Calculated properties

Formula; Space group; System; Theory; Remark; Result
hydroxylated bixbyite In2O3(111), with 3.4 bridging OH per nm²; -; "reaction O-GaMe2* + H2O → O-GaMe(OH)* + CH4 (co-reactant's ligand exchange; following O-H* + GaMe3 → O-GaMe2* + CH4; the grafted Ga is bonded to one O and one OH of the surface), 1.78 nm² cell"; transition-state theory on RPBE//r²SCAN+rVV10; "r2SCAN+rVV10 missed its lab check on barriers; the barrier may be largely the molecule's release from another site"; base-10 logarithm of the rate constant (s⁻¹) at 400 °C, with the adsorbed state as the initial state 6.6
hydroxylated wurtzite ZnO(0001), with 5.6 bridging OH per nm²; -; etch step *Zn + *OH + HF(g) → *Zn-F + H2O(g) (HF turning OH into H2O), 1.08 nm² cell; rev-vdW-DF2//r²SCAN+rVV10; "not checked against measurements; a higher saddle may lie on the way; the polar slab has an unscreened field; the saddle covers only a later part of the step"; "forward activation energy, relative to the initial state (IS) 0.22 eV; transition-state energy relative to the separated reactants -1.09 eV; highest overall barrier between any state and a later state, with the desorption step counted 0.94 eV"
clean ruthenium (0001) surface; -; "reaction Ru(cymene)(chd) → C16H21Ru* + H* (by C-H scission; Ru(cymene)(chd) = (1,3-cyclohexadiene)(p-cymene)ruthenium) at a full inhibitor layer of bis(dimethylamino)dimethylsilane (bound by SiMe2(NMe2)2 → SiC6H17N2* + ½ H2; 1.9 per nm²), slab cell with a surface area of 1.57 nm²"; rev-vdW-DF2//r²SCAN+rVV10; "not checked against measurements; the inhibitors move aside, over an unknown barrier"; adsorbed-product state energy with respect to the isolated reactants 0.98 eV
adsorbate-free Mo(110); -; "C atom (in C11H13Hf; bonded to 2 C and Hf, and to 2 Mo of the surface) of reacted HfCp2Me2 (split into C11H13Hf (on Mo) and CH3 (on Mo)), adsorption density 0.89 nm⁻²"; RPBE ΔSCF on r²SCAN+rVV10 geometries; "its lab check passed, but had no case like this; other products may be lower"; C 1s XPS peak position on a Fermi-referenced binding-energy scale calibrated with one measured line 284.17 eV
gaseous Hf(NEtMe)2; -; name: bis(ethylmethylamido)hafnium; r²SCAN-D4//ωB97X-D3(BJ); not checked against measurements; "vertical ionisation energy (VIE) 5.66 eV; first adiabatic ionization energy (cation relaxes to a rearranged structure) 4.83 eV"
cubic intermetallic ScNi; Pm-3m; (110) surface orientation, in-plane transport direction orthogonal to [001], no grain boundaries, purely diffuse surface scattering; r²SCAN + a Boltzmann size-effect model; "not checked against measurements; its bulk resistivity comes from a calculation that missed its lab check"; "295 K resistivity of a 5 nm-thick film 18.8 micro-ohm cm; 295 K resistivity of a 10 nm-thick film 13.4 micro-ohm cm; 295 K resistivity of a 20 nm-thick film 10.6 micro-ohm cm"
HF/C54-TiSi2(111) (Si-terminated); -; -; optB88-vdW//rev-vdW-DF2; the same calculation in rev-vdW-DF2 missed its lab check on binding energies; "ΔG_ads (harmonic approximation, 200 °C, 10 Pa) 0.70 eV; ΔG_ads (harmonic approximation, 300 °C, 10 Pa) 0.88 eV; ΔG_ads (harmonic approximation, 400 °C, 10 Pa) 1.06 eV"
cubic yttrium(III) oxide; -; complex of an O monovacancy and H at an interstitial site, in the q = -1 charge state; r2SCAN; such values missed their lab check; "initial-state O 1s core-level binding-energy shift relative to the perfect crystal, averaged over 2 atoms 1.8 Å from the defect center -0.26 eV; initial-state O 1s ΔBE referenced to the defect-free host (1 atom, distance to defect center 3.2 Å, algebraic minimum over 2 nonequivalent sites at that distance) -0.39 eV; initial-state ΔE_B(O 1s) w.r.t. perfect crystal (one atom at r = 3.2 Å from defect center, higher-valued of 2 site types at this r) -0.25 eV; initial-state O 1s core-level binding energy shift relative to the pristine crystal for an atom 3.3 Å from the defect center -0.20 eV; initial-state O 1s core-level binding energy shift relative to the pristine crystal for an atom 4.0 Å from the defect center -0.38 eV; initial-state O 1s core-level binding energy shift relative to the pristine crystal for an atom 4.2 Å from the defect center -0.38 eV"
trisilylamine adsorbed on bare Pt(111); -; coverage 0.94 per nm², reacted: split into Si3NH3 (on Pt) and 6 × H (on Pt), 6 Si-H bonds opened; r²SCAN+rVV10; -; dispersion component of the adsorption energy from the nonlocal correlation functional -0.85 eV
Al3Sc; Pm-3m; free-standing 1.02 nm thick (100) film, 5 atomic layers, both faces Al-terminated, with 6 H atoms/nm² adsorbed in an ordered layer on the top face; PBEsol on rescaled r²SCAN geometries; not checked against measurements; adsorption energy per H atom relative to ½ H2 (negative = bound, no ZPE) -0.07 eV
CF2 adsorbed on bare Si(100), with buckled dimers (p(2×2)); -; coverage 0.85 per nm², intact; ωB97M-V//r²SCAN+rVV10; the same calculation in r2SCAN+rVV10 missed its lab check; electronic adsorption energy ΔE_ads, exothermic negative -2.34 eV
CrCl6³⁻ ion in water solution; -; octahedral quartet, three unpaired electrons; ωB97M-V/SMD//B3LYP-D4 with no outer waters; -; "partial charge on Cr from IAO population analysis 1.18 e; ⟨q_IAO⟩ of the Cl ligands -0.70 e; electron spin population at the chromium centre 3.05"
zb-Al0.67Sc0.33N:Ga with Ga on 50% of cation sites; -; no applied stress, one SQS realization with cell contents Ga24Sc16Al8N48; r²SCAN+rVV10; -; "effective coordination number of nitrogen 3.9; average bond length l_av of N 1.981 Å"
monoclinic indium gallium zinc oxide; P2/m; complex of Al incorporated on the Ga sublattice and Li incorporated on the Zn sublattice, Ga and Zn ordered in rows, charge -1, atom: Li with 5 O at 1.95 to 2.47 Å, part of the defect; r²SCAN ΔSCF; such values missed their lab check, which had only other elements; "Li 1s XPS chemical shift vs. Li on the Zn site (q = -1) 0.02 eV; initial-state contribution to the Li 1s core-level shift relative to substitutional Li on the Zn site in charge state -1 0.02 eV; final-state contribution to the Li 1s core-level shift relative to Li on the Zn site in charge state -1 0.00 eV"
Si_Co defect at a site 4.0 Å under the (0001) surface of ferromagnetically ordered Co; -; -; rev-vdW-DF2; this method missed its lab check on pure metals; E_sub (Si from Si(s), Co to FM Co(s)) -0.94 eV
Al self-diffusion along the Σ11 (113)[1-10] symmetric tilt grain boundary in fcc Al; -; -; r2SCAN; this method missed its lab check; "E_m of the Al vacancy along [1-10] 0.25 eV; E_m of the Al vacancy along [33-2] 0.72 eV; E_m of the Al self-interstitial along [33-2] 0.53 eV"
gaseous BBr3(PMe3); -; name: tribromo(trimethylphosphine)boron; PBE0-D3(BJ)//ωB97X-D3(BJ); not checked against measurements; "vertical ionisation energy (VIE) 8.92 eV; adiabatic IP 8.65 eV; adiabatic electron affinity (anion is a weakly bound complex of fragments) 0.50 eV; VDE (fragmented anion, loosely held together) 3.19 eV"
3R-molybdenum(IV) sulfide; R3m; As incorporated on the Mo sublattice; G₀W₀@r²SCAN + r²SCAN+rVV10 relaxation energies; "a charge may not be stable; not converged with the cell's size; not checked against measurements"; charge-state transition level (−1/−2) referenced to the VBM 1.33 eV
Mo(NH3)F6* dissociation to Mo(NH3)F5* and F* on the Mo/N termination of β-Mo2N(001); -; -; RPBE//rev-vdW-DF2; the program warned about an electronic state; activation energy from the adsorbed reactant 0.08 eV
zinc-blende gallium(III) arsenide; -; N at an interstitial site, in the q = -1 charge state; r2SCAN; "such values missed their lab check, which had only other elements; one k-point can split like atoms by about 0.3 eV"; "initial-state Ga 2p ΔBE referenced to the defect-free host (1 atom, distance to defect center 1.9 Å, algebraic minimum over 2 nonequivalent sites at that distance) -0.92 eV; initial-state ΔE_B(Ga 2p) w.r.t. perfect crystal (one atom at r = 1.9 Å from defect center, higher-valued of 2 site types at this r) -0.81 eV; initial-state Ga 2p core-level binding-energy shift relative to the perfect crystal, averaged over 2 atoms 3.4 Å from the defect center -0.74 eV; initial-state Ga 2p core-level binding-energy shift relative to the perfect crystal, averaged over 2 atoms 3.8 Å from the defect center -0.24 eV"
antipolar Pbca Hf0.5Zr0.5O2 co-doped with 3.12% La and 3.12% Sc on the cation sublattice and charge-compensated by 1.56% vacancies on the O sublattice; -; no applied stress, one SQS realization with cell contents Hf15Zr15LaScO63; HSE06 on r²SCAN+rVV10 geometries; not checked against measurements; "highest occupied energy level vs. that of the polar Pca2_1 polymorph, aligned on the anions -0.08 eV; ΔE_C relative to the polar Pca21 phase (aligned at the anions) 0.25 eV"
amorphous oxide of Ga and Zn in the atomic ratio 5:1; -; "Ga atom (with a share of the trapped electrons; neighbours O at 1.84, 1.87 and 1.87 Å; nearest metal Ga at 2.44 Å; 1.49 Å from the defect) at an O vacancy (charge 0; the missing O was bonded to 3 Ga; nearest metals Ga at 1.5 Å, Ga at 1.6 Å, Ga at 2.2 Å, Ga at 3.4 Å and Ga at 3.7 Å)"; r2SCAN; "not checked against measurements; a learned potential made the glass; with the core hole its sign may differ"; "initial-state chemical shift of the Ga 1s binding energy from its mean in the defect-free film -0.10 eV; ΔE_B(Ga 1s, initial state) with respect to the same site in the defect-free cell -0.28 eV"
clean Cu(100) surface after uptake of 1.0 Br atoms/nm²; -; reaction 1/2 Br2(g) → Br(surface), A = 1.01 nm² per surface cell; r²SCAN+rVV10; this method missed its lab check; average reaction energy from zero to this coverage -2.37 eV
atomic O adsorbed on Si-terminated tetragonal MoSi2(112) precovered with 14.5 O per nm²; -; 1.24 nm² cell; rev-vdW-DF2; "the surface itself rearranges; the layer has a lower arrangement that the search missed; may include a further rebuilding of the surface"; "d_min(O–Si), adsorbate O to surface Si 1.66 Å; d_min(O–Mo), adsorbate O to surface Mo 2.27 Å"
single Fe atom on unsupported 1H-phase MoS2 monolayer with a Mo vacancy and three of the S atoms bonded to it also missing, cut from the upper face; -; adsorption from the upper side, 77 sheet atoms per supercell; r²SCAN+rVV10; -; "highest occupied molecular orbital (HOMO) energy with respect to the vacuum on the atom's side of the sheet -5.89 eV; E_LUMO − E_vac (atom side) -5.58 eV"
tetragonal barium titanium oxide; -; Sn incorporated on the Ba sublattice; DD-RSH-CAM; the perfect host is probably unstable at 0 K; full width at half maximum of the emission band at 300 K for hole capture at charge 0 0.66 eV
a shorted capacitor of tetragonal (P4mm) PbTiO3 (001) between SrO-ended SrRuO3(001) electrodes; -; 17 cation planes thick, ending in TiO2, at -2% biaxial strain, cubic perovskite SrRuO3 strained to fit the film, abrupt single-domain model; LDA on r²SCAN+rVV10 geometries; "not checked against measurements; sensitive to spin; carriers spilled into the film in r2SCAN+rVV10, so barriers and fields reflect a pinned band edge, not the interface"; out-of-plane electric field E_film (negative if opposed to the polarization P) -5.6 MV/cm
gaseous Ge(GeH3)Cl3; -; name: trichloro(germyl)germane; binary-encounter-Bethe (BEB) theory on Hartree-Fock orbitals with an ωB97M-V threshold; not checked against measurements; "total electron-impact ionization cross section Q_ion(12 eV) 0.216 Å²; total electron-impact ionization cross section Q_ion(15 eV) 1.80 Å²; total electron-impact ionization cross section Q_ion(20 eV) 5.98 Å²; total electron-impact ionization cross section Q_ion(30 eV) 11.5 Å²; total electron-impact ionization cross section Q_ion(50 eV) 15.6 Å²; total electron-impact ionization cross section Q_ion(70 eV) 16.1 Å²"
gas-phase dissociation GeCpMe3 → GeMe3 + Cp; -; -; PBE0-D3(BJ)//ωB97X-D3(BJ); not checked against measurements; BDE at 0 K 2.70 eV
transition-state structure for O diffusing into the Rh(111) slab; -; weakest-bound atom of a 5.3 atoms/nm² O adlayer (3 per supercell), between its preferred adsorption site and its preferred subsurface site in the top 2.15 Å, others still adsorbed; rev-vdW-DF2; -; "height h of O above the top atoms of the bare surface 0.03 Å; shortest O–Rh distance 1.86 Å; d(O–O) to the nearest other atom of the adlayer 3.79 Å; net Bader charge of O -0.84 e"
C2H4* on Al-terminated RuAl(100); -; -; RPBE//rev-vdW-DF2; the same calculation in rev-vdW-DF2 missed its lab check on binding energies; "ΔG_ads (harmonic approximation, 200 °C, 10 Pa) 0.69 eV; ΔG_ads (harmonic approximation, 300 °C, 10 Pa) 0.94 eV; ΔG_ads (harmonic approximation, 400 °C, 10 Pa) 1.18 eV"
gas-phase ligand-exchange reaction HfF4 + BH3 → HfHF3 + BH2F; -; -; collision-limit rate theory on ωB97M-V//ωB97X-D3(BJ); "not checked against measurements; no saddle was found, and the real rate may be far lower"; "decadic logarithm of an upper limit on the reaction rate constant in cm³ per molecule per second at 100 °C in the high-pressure limit -16.8; decadic logarithm of an upper limit on the reaction rate constant in cm³ per molecule per second at 200 °C in the high-pressure limit -14.9; decadic logarithm of an upper limit on the reaction rate constant in cm³ per molecule per second at 300 °C in the high-pressure limit -13.7; decadic logarithm of an upper limit on the reaction rate constant in cm³ per molecule per second at 400 °C in the high-pressure limit -12.9"